{"compound": "Cu2MnO4", "space_group": "Imma, No. 74", "method": "DFT (r2SCAN)", "calculated band gap [eV]": 0.00}
{"compound": "K3NiSiO5", "space_group": "Cmc21", "method": "DFT (r2SCAN)", "calculated band gap [eV]": 0.49}
{"compound": "BaLaCuFeO5", "space_group": "P4mm, No. 99", "method": "r²SCAN+U", "calculated band gap [eV]": 0.39}
{"compound": "NaCuTe", "space_group": "P4/nmm, No. 129", "method": "hybrid DFT (HSE06)", "calculated band gap [eV]": 1.64}